{"formula": "OH-terminated amorphous SiO2 (4.1 OH nm⁻²)", "case": "RuO4 adsorbed on a full inhibitor layer of (dimethylamino)trimethylsilane (bound by SiMe3(NMe2) + H* → SiC3H9* + C2H7N; 2.8 per nm²), lateral cell area 1.45 nm², under 10 Pa of gas", "xc": "transition-state theory on optB88-vdW//r2SCAN+rVV10", "remark": "not checked against measurements; one patch of a glass that a learned potential made; the slab has a lower form; with estimated vibrations", "base-10 logarithm of the equilibrium fractional coverage of the intact adsorbate at 250 °C, without reactions": -8.1}